Relaxed structures from a DFT study of C on Si's site near the interface of SiO2 on the polar faces of 4H-SiC (model 3)

They can include metastable forms and reference structures, such as a clean host or a free molecule. Learned potentials proposed many of the starting structures, and made any amorphous part.

A periodic cell (C183H16O124Si237, charge -2), relaxed in HSE06:
560
Lattice="10.6704 11.089 0 -11.524 11.089 0 -0.2774 0.1456 26.3739" pbc="T T T"
C 4.118 4.499 0.599
C 3.268 7.494 0.586
C 3.682 15.579 0.621
C 2.846 18.565 0.588
C 1.952 2.183 0.749
C -0.973 3.016 0.735
C 1.149 5.224 0.747
C -5.591 9.638 0.688
C 5.502 9.656 0.684
C -3.496 11.874 0.686
C 7.603 11.885 0.674
C -6.498 12.614 0.704
C 4.595 12.618 0.717
C -1.398 14.101 0.744
C -4.39 14.855 0.677
C 6.699 14.857 0.687
C 0.034 0.054 0.752
C -1.807 5.97 0.794
C -4.792 6.707 0.777
C 6.309 6.716 0.762
C 0.329 8.176 0.801
C -2.587 8.978 0.82
C 8.508 8.978 0.823
C -8.688 10.41 0.835
C 2.406 10.416 0.845
C -0.394 11.144 0.764
C 1.524 13.273 0.766
C 0.721 16.308 0.759
C -2.232 17.057 0.802
C -0.097 19.261 0.799
Si -7.814 13.843 1.236
Si 0.722 3.5 1.342
Si -2.256 4.246 1.328
Si 2.861 5.746 1.263
Si -6.091 7.936 1.314
Si 5.006 7.948 1.3
Si -6.912 10.883 1.287
Si 4.181 10.89 1.298
Si -1.757 12.353 1.292
Si 9.341 12.357 1.283
Si -4.791 13.117 1.316
Si 6.305 13.12 1.321
Si 3.28 13.839 1.259
Si -2.679 15.332 1.331
Si -5.68 16.074 1.302
Si 5.412 16.069 1.319
Si 2.433 16.827 1.279
Si -0.111 6.458 1.373
Si -3.075 7.204 1.358
Si 2.024 8.663 1.382
Si -0.873 9.446 1.42
Si -3.925 10.179 1.379
Si 7.173 10.188 1.369
Si 0.294 14.586 1.356
Si -0.537 17.545 1.38
Si -3.5 18.295 1.358
Si 1.601 19.745 1.375
Si -1.299 20.536 1.415
Si -9.901 11.634 1.625
Si 1.193 11.635 1.638
C 0.742 3.5 3.229
C -2.248 4.239 3.219
C 2.88 5.734 3.172
C -3.086 7.217 3.239
C -6.094 7.94 3.207
C 5.004 7.945 3.195
C -3.935 10.161 3.247
C 7.163 10.166 3.24
C -6.932 10.887 3.198
C 4.163 10.89 3.207
C -1.799 12.364 3.21
C 9.299 12.366 3.202
C -4.8 13.111 3.201
C 6.297 13.112 3.206
C 3.29 13.85 3.18
C -7.806 13.851 3.16
C 0.315 14.588 3.243
C -2.674 15.326 3.221
C -5.669 16.071 3.189
C 5.425 16.068 3.205
C 2.454 16.819 3.187
C -3.512 18.306 3.236
C -0.104 6.461 3.253
C 2.035 8.669 3.264
C -0.925 9.427 3.292
C -0.528 17.549 3.259
C 1.611 19.754 3.261
C -1.35 20.516 3.287
C -9.913 11.632 3.412
C 1.182 11.633 3.425
Si 2.455 4.004 3.826
Si -3.526 5.475 3.846
Si 4.579 6.218 3.828
Si 6.718 8.435 3.85
Si -3.09 13.599 3.844
Si 8.009 13.6 3.843
Si -6.092 14.346 3.818
Si 5.005 14.345 3.832
Si 2.027 15.091 3.841
Si -3.953 16.565 3.839
Si 4.152 17.305 3.844
Si 0.308 1.794 3.908
Si -0.537 4.737 3.864
Si 1.605 6.945 3.872
Si -1.377 7.697 3.887
Si -4.38 8.432 3.859
Si -7.359 9.169 3.868
Si 3.738 9.17 3.866
Si -2.223 10.652 3.884
Si 8.876 10.655 3.877
Si -5.228 11.387 3.852
Si 5.871 11.388 3.854
Si -8.183 12.138 3.886
Si 2.913 12.137 3.9
Si -0.122 12.882 3.92
Si -0.964 15.826 3.87
Si 1.18 18.034 3.879
Si -1.802 18.787 3.885
Si 0.339 20.975 3.947
Si 0.762 9.886 3.955
C 2.459 4.002 5.721
C -3.523 5.476 5.738
C 4.583 6.219 5.718
C -4.381 8.429 5.748
C 6.718 8.431 5.737
C -5.228 11.384 5.741
C 5.87 11.385 5.743
C -3.092 13.601 5.737
C 8.007 13.602 5.736
C -6.085 14.346 5.711
C 5.012 14.346 5.726
C 2.032 15.09 5.74
C -3.948 16.566 5.728
C 4.157 17.307 5.737
C 0.318 1.788 5.781
C -0.529 4.741 5.75
C 1.606 6.953 5.757
C -1.383 7.697 5.772
C -7.361 9.174 5.758
C 3.735 9.175 5.755
C 0.755 9.902 5.822
C -2.235 10.648 5.772
C 8.866 10.649 5.763
C -8.197 12.134 5.765
C 2.898 12.135 5.78
C -0.112 12.877 5.795
C -0.955 15.829 5.758
C 1.183 18.041 5.767
C -1.806 18.785 5.769
C 0.332 20.989 5.815
Si -5.661 16.074 6.342
Si 0.756 3.515 6.383
Si -2.234 4.244 6.364
Si 2.883 5.722 6.371
Si -0.099 6.466 6.391
Si -3.093 7.201 6.377
Si -6.087 7.939 6.383
Si 5.011 7.936 6.369
Si 2.036 8.669 6.413
Si -0.959 9.415 6.423
Si 7.154 10.15 6.374
Si -3.948 10.15 6.382
Si -6.93 10.896 6.388
Si 4.168 10.893 6.391
Si -9.915 11.642 6.404
Si 1.18 11.641 6.416
Si -1.818 12.374 6.393
Si 9.286 12.376 6.388
Si -4.807 13.113 6.353
Si 6.296 13.112 6.358
Si -7.787 13.864 6.366
Si 3.313 13.863 6.379
Si 0.328 14.603 6.394
Si -2.665 15.333 6.359
Si 5.438 16.074 6.36
Si 2.459 16.811 6.385
Si -0.524 17.555 6.393
Si -3.519 18.29 6.366
Si 1.612 19.76 6.416
Si -1.382 20.505 6.414
C -2.224 4.249 8.238
C 2.879 5.726 8.248
C 5.008 7.934 8.247
C -4.81 13.109 8.227
C 6.294 13.109 8.235
C -7.796 13.862 8.234
C -2.654 15.337 8.234
C -5.66 16.076 8.216
C 5.437 16.075 8.241
C -3.511 18.292 8.243
C 0.761 3.514 8.258
C -0.095 6.477 8.271
C -3.087 7.205 8.255
C -6.09 7.938 8.267
C 2.029 8.675 8.291
C -0.958 9.42 8.307
C -3.949 10.143 8.266
C 7.156 10.142 8.254
C -6.94 10.895 8.262
C 4.159 10.89 8.267
C -9.921 11.64 8.286
C 1.175 11.641 8.304
C -1.814 12.369 8.263
C 9.291 12.372 8.255
C 3.306 13.861 8.256
C 0.334 14.601 8.277
C 2.456 16.813 8.27
C -0.517 17.564 8.277
C 1.607 19.765 8.3
C -1.38 20.509 8.297
Si -3.934 3.754 8.846
Si -4.374 14.842 8.831
Si 2.035 2.282 8.915
Si -0.941 3.007 8.887
Si 4.152 4.491 8.871
Si 1.176 5.237 8.909
Si -1.798 5.98 8.888
Si -4.791 6.716 8.877
Si 6.305 6.712 8.859
Si 3.303 7.44 8.918
Si -2.66 8.918 8.932
Si -5.664 9.668 8.902
Si 5.444 9.654 8.885
Si -8.642 10.407 8.924
Si 2.454 10.394 8.927
Si -0.541 11.146 8.94
Si 10.563 11.149 8.931
Si -3.526 11.876 8.872
Si 7.586 11.873 8.866
Si -6.531 12.63 8.882
Si 4.578 12.623 8.878
Si 1.613 13.369 8.927
Si -1.381 14.092 8.878
Si 3.728 15.577 8.896
Si 0.753 16.328 8.917
Si -2.227 17.068 8.878
Si 2.878 18.529 8.929
Si -0.099 19.287 8.947
Si -3.082 20.005 8.918
Si 0.327 8.193 8.952
C -3.924 3.757 10.705
C 4.157 4.504 10.734
C -4.784 6.723 10.749
C -3.537 11.868 10.74
C 7.583 11.861 10.73
C -6.555 12.644 10.748
C -4.365 14.845 10.688
C -5.207 17.807 10.728
C -0.118 0.065 10.832
C -0.924 3.001 10.753
C 1.163 5.25 10.784
C -1.782 5.987 10.764
C 3.293 7.433 10.8
C -2.652 8.911 10.84
C 5.442 9.647 10.763
C -5.675 9.668 10.789
C -8.648 10.409 10.814
C 2.448 10.395 10.819
C -0.55 11.157 10.844
C 4.568 12.62 10.756
C -9.49 13.361 10.794
C 1.619 13.374 10.83
C -1.378 14.082 10.751
C 3.723 15.577 10.784
C 0.75 16.329 10.811
C -2.207 17.072 10.757
C 2.869 18.522 10.832
C -3.07 19.994 10.822
C 0.331 8.209 10.865
C -0.092 19.3 10.86
Si -2.186 4.244 11.322
Si -5.213 4.987 11.31
Si -4.839 13.12 11.282
Si 6.302 13.111 11.282
Si -2.652 15.336 11.303
Si -5.66 16.076 11.284
Si -1.415 1.314 11.425
Si -3.073 7.159 11.443
Si -6.081 7.93 11.397
Si 5.006 7.908 11.373
Si -3.958 10.148 11.395
Si 7.155 10.141 11.378
Si -6.95 10.936 11.419
Si 4.168 10.883 11.389
Si 1.175 11.641 11.441
Si -9.924 11.66 11.435
Si -1.872 12.385 11.431
Si 0.309 14.602 11.41
Si -3.507 18.249 11.423
Si 0.806 3.532 11.459
Si 2.861 5.663 11.454
Si -0.084 6.469 11.467
Si -9.049 8.702 11.491
Si 2.051 8.667 11.501
Si -0.952 9.436 11.52
Si -7.833 13.938 11.488
Si 3.338 13.866 11.473
Si 2.447 16.791 11.476
Si -0.516 17.569 11.458
Si -1.379 20.534 11.506
C -2.12 4.252 13.14
C -5.217 4.996 13.122
C -4.859 13.109 13.093
C 6.3 13.086 13.088
C -2.625 15.35 13.122
C -5.67 16.087 13.091
C 5.004 7.858 13.244
C 7.143 10.114 13.247
C -1.449 1.343 13.338
C 2.475 3.997 13.251
C 2.839 5.55 13.341
C -6.079 7.904 13.267
C -3.978 10.126 13.267
C 4.184 10.871 13.269
C -6.957 10.962 13.329
C -9.928 11.687 13.309
C 1.175 11.665 13.321
C 0.279 14.607 13.287
C -3.5 18.2 13.339
C 0.916 3.579 13.352
C -0.06 6.485 13.367
C -3.067 7.113 13.362
C -9.019 8.728 13.418
C -1.935 12.401 13.352
C 3.375 13.871 13.444
C -7.87 14.023 13.406
C 2.444 16.766 13.429
C -0.49 17.581 13.373
C 2.082 8.661 13.457
C -0.948 9.461 13.472
C -1.372 20.558 13.458
Si -2.786 2.664 13.842
Si 4.576 6.09 13.824
Si 6.725 8.343 13.815
Si -4.358 8.359 13.837
Si 5.895 11.419 13.757
Si -5.228 11.453 13.787
Si -0.2 12.88 13.833
Si 0.307 1.853 13.879
Si -3.512 5.259 13.876
Si -6.453 6.148 13.856
Si 2.933 12.108 13.908
Si -3.284 13.766 13.852
Si -5.957 14.426 13.883
Si 5.243 14.396 13.887
Si -1.018 15.853 13.876
Si -4.005 16.362 13.859
Si -0.485 4.754 13.956
Si -1.37 7.672 14.016
Si 3.847 9.135 13.955
Si -7.257 9.202 13.969
Si -10.294 10.005 14.048
Si -2.329 10.664 13.989
Si 8.791 10.691 13.98
Si -8.249 12.249 13.963
Si 1.965 15.001 14.03
Si 1.226 18.091 14.022
Si -1.818 18.784 13.992
Si 1.651 6.88 14.055
Si 0.809 9.964 14.066
C -3.912 3.729 15.087
C -4.381 14.852 15.084
O 4.819 5.916 15.439
O 6.703 8.234 15.438
O 5.999 11.621 15.374
O -5.066 11.666 15.402
O -0.342 12.959 15.445
O 0.043 1.66 15.463
O -0.902 4.913 15.534
O -6.243 5.937 15.467
H -1.395 7.667 15.494
O -4.396 8.257 15.461
O 2.99 11.938 15.53
O -1.303 15.931 15.511
H -1.837 18.75 15.474
O 4.225 9.117 15.583
O -6.869 9.16 15.597
O -2.637 10.672 15.625
O 8.444 10.676 15.61
O -8.345 12.125 15.605
O 1.654 6.988 15.714
O -10.088 10.184 15.694
O 1.02 10.238 15.709
O 1.622 14.721 15.662
O 1.348 18.274 15.661
H -3.863 3.734 16.17
H -4.387 14.848 16.167
Si -3.978 11.095 16.447
Si 7.092 11.077 16.43
O 1.148 3.808 16.505
Si -5.548 8.746 16.482
Si 5.549 8.708 16.467
Si 0.586 13.735 16.504
Si -9.285 11.278 16.625
Si 1.973 11.254 16.582
Si 0.479 2.404 16.837
Si 4.699 6.01 17.033
Si -0.406 4.641 17.102
Si -0.998 15.979 17.093
Si 4.295 17.129 17.062
Si 1.449 17.845 17.214
Si 1.811 6.599 17.292
O -4.793 9.947 17.271
O 6.299 9.912 17.253
O 1.271 12.532 17.322
O 7.444 12.259 17.445
O 3.199 5.825 17.518
O -5.884 7.529 17.491
O 5.227 7.489 17.472
O -10.209 12.28 17.525
O -3.576 12.265 17.469
O -0.417 14.524 17.5
O 0.176 16.963 17.505
O 2.76 16.963 17.482
O -0.782 3.075 17.637
O -5.986 15.923 17.748
O 0.6 5.737 17.833
O 2.742 10.549 17.8
O -8.379 10.59 17.779
O 5.084 15.938 17.789
O -1.694 5.455 17.94
O -2.181 16.592 18.023
O 1.834 7.822 18.379
O 1.416 18.946 18.399
Si 7.189 12.741 18.936
Si -3.893 12.751 18.95
O -4.461 14.259 18.984
O 6.631 14.252 19.014
Si -5.776 15.183 19.158
Si 5.331 15.189 19.197
Si -1.425 6.241 19.315
O -0.584 7.664 19.422
Si 2.603 10.523 19.408
Si -8.499 10.552 19.389
Si -1.878 17.373 19.436
O -0.988 18.744 19.427
O -7.022 14.256 19.612
O 4.067 14.269 19.64
Si 0.923 8.197 19.674
O -4.964 11.772 19.681
O 6.095 11.778 19.676
Si 0.514 19.314 19.704
O -9.907 9.83 19.827
O 1.188 9.813 19.808
O 8.569 12.591 19.764
O -2.506 12.704 19.788
O -2.898 6.687 19.875
O -7.243 9.632 19.882
O 3.861 9.616 19.903
O -3.323 17.788 20.007
O -8.438 12.035 20.059
O 2.664 12.019 20.058
O -5.08 5.23 20.318
O -5.513 16.307 20.288
O -0.716 5.216 20.393
O -1.099 16.275 20.356
O -5.187 7.882 20.46
O 5.899 7.864 20.524
Si -4.258 6.574 20.698
Si -7.653 13.277 20.744
Si 3.441 13.264 20.754
Si -4.734 17.632 20.766
Si -6.293 8.936 20.989
Si 4.796 8.938 21.029
O 1.389 7.63 21.144
O 0.967 18.709 21.152
Si -5.228 11.691 21.285
Si 5.866 11.694 21.283
Si 8.65 12.718 21.358
Si -2.464 12.795 21.392
O -5.499 10.159 21.723
O 5.602 10.162 21.738
O -6.478 12.633 21.659
O 4.613 12.629 21.677
O 2.508 14.129 21.75
O -8.564 14.158 21.74
O -1.594 3.108 21.77
Si -0.732 4.466 21.8
O -2.106 14.296 21.828
Si -1.156 15.596 21.815
O -7.25 8.124 22.004
O 3.831 8.149 22.046
O 9.691 11.665 21.996
O -1.391 11.779 22.031
O -3.91 12.331 21.979
O 7.191 12.318 21.972
O 2.825 5.718 22.098
O 2.39 16.779 22.084
O -3.901 6.431 22.28
Si 2.483 7.293 22.278
O -4.404 17.413 22.344
Si 2.082 18.36 22.273
O 0.725 4.155 22.412
O 0.282 15.232 22.422
Si 2.318 4.269 22.603
Si 1.882 15.337 22.611
O -1.853 16.669 22.784
O -1.476 5.396 22.878
O 8.801 9.561 23.281
O -2.359 9.675 23.284
Si -2.844 6.003 23.407
Si 9.508 11.01 23.447
Si -3.27 17.041 23.418
Si -1.6 11.091 23.468
O 2.031 7.618 23.844
O 1.639 18.671 23.84
O -11.221 11.033 24.125
O -0.132 11.05 24.139
O 2.728 4.196 24.19
O -2.362 7.293 24.242
O 2.263 15.275 24.202
O -2.945 18.312 24.339
Si -3.005 8.732 24.428
Si -3.465 19.807 24.441
O -3.495 5.045 24.512
O 6.451 8.691 24.523
O 8.578 11.843 24.46
O -2.498 11.956 24.488
O -3.707 15.907 24.456
O -4.607 8.58 24.562
O -6.227 15.273 24.609
O -7.098 9.069 24.692
O 3.958 9.135 24.698
O -5.105 11.055 24.678
O 5.912 11.173 24.698
O -4.47 13.477 24.69
O 6.838 13.578 24.671
O 4.803 15.099 24.652
O 4.074 6.424 24.769
O 3.67 17.45 24.775
Si -7.901 7.697 25.049
Si 3.166 7.75 25.045
Si 3.918 4.84 25.103
Si 3.474 15.871 25.123
Si -5.683 9.636 25.213
Si 5.372 9.72 25.203
Si -3.94 12.068 25.211
Si 7.167 12.103 25.194
Si -4.765 14.953 25.197
Si 6.312 14.981 25.208
Si -10.703 11.484 25.575
Si 0.392 11.492 25.588
O 1.36 1.966 25.724
O 0.935 13.061 25.74
O -2.532 9.407 25.812
O 8.565 9.383 25.814
O -9.353 10.556 25.802
O 1.739 10.562 25.812
H -1.218 3.185 26.012
H 0.813 5.361 26.024
H 6.052 6.867 26.042
H -6.763 12.74 25.98
H 4.319 12.749 25.994
H -1.638 14.268 26.021
H 0.391 16.443 26.036
H -2.058 6.137 26.078
H -5.047 6.847 26.057
H 0.049 8.336 26.078
H -2.479 17.22 26.087
H -0.378 19.417 26.077
